DFT results

Calculations on Sc3CrRu4 (space group P4/mmm) with r2SCAN meta-GGA yield a volume per atom of 15.4 Å³/atom.
Calculations on Sc2NiSn (space group P21/m) with r2SCAN meta-GGA yield a ρ × λ (worst axis) of 53.1 ×10⁻¹⁶ Ω m².
With r2SCAN meta-GGA, we obtain for BaYIn$_{2}$ (space group P4/mmm) a reflectance (λ = 450 nm) of 54 %, a reflectance (λ = 550 nm) of 61 %, a reflectance (λ = 633 nm) of 62 % and a reflectance (λ = 650 nm) of 62 %.
With r2SCAN meta-GGA, we obtain for PaMnH5 (space group Immm) an E$_{form}$ of -0.27 eV atom⁻¹.